SrZrSe3 (Pnma) by HSE06 → calculated energy gap 1.5 eV
Ti8Ru13Ge7 (P4/nmm, No. 129) by r2SCAN → crystallographic density Dx 9.38 g/cm³, E_compound − E_competing phases 41 meV atom⁻¹, E_coh 5.96 eV/atom, N(EF) 0.10 per eV per atom
Li4MoO5 (P-1, No. 2) by r2SCAN+U → formation enthalpy -2.2 eV/atom
actinium phosphide (Fm-3m, No. 225) by HSE06 → calculated energy gap 0.5 eV
InGa3Se5 (I212121), (011) surface by r2SCAN+rVV10 → specific surface energy 0.4 J m⁻²
Cs4CaH4S (I4/m), (310) surface by r2SCAN+rVV10 → VBM depth below vacuum 3.0 eV
CuMgTeSe3O10 (P-1, No. 2) by r2SCAN+U+rVV10 → average volume per atom 13 Å³/atom
CaAs2O6 (P-31m) by r2SCAN → average volume per atom 12 Å³/atom
sodium teflate (P-1, No. 2) by r2SCAN+rVV10 → elastic shear modulus 11 GPa, E 26 GPa
Lu8Hf3Se18 (C2, No. 5) by r2SCAN+D4 → elastic shear modulus 21 GPa, E 52 GPa
CsTa4Ru7Ge2As4 (I-4m2, No. 119) by r2SCAN+rVV10 → formation enthalpy -0.4 eV/atom
Bi3Ga5O12 (Ia-3d, No. 230) by r2SCAN+rVV10, for its lowest face → surface formation energy per unit area 1.24 J m⁻²
Zr4N5 (C2/m, No. 12) by r2SCAN → elastic shear modulus 124 GPa, E 312 GPa
AgIn5V6O24 (P-1, No. 2) by r2SCAN+U → elastic shear modulus 42 GPa, E 108 GPa
MoReB (Fmmm, No. 69) by r2SCAN → crystallographic density Dx 13.77 g/cm³, E_compound − E_competing phases 53 meV atom⁻¹, E_coh 6.76 eV/atom, N(EF) 0.56 per eV per atom
Lu5W2N5 (I4/mmm, No. 139) by r2SCAN → bulk modulus B0 203 GPa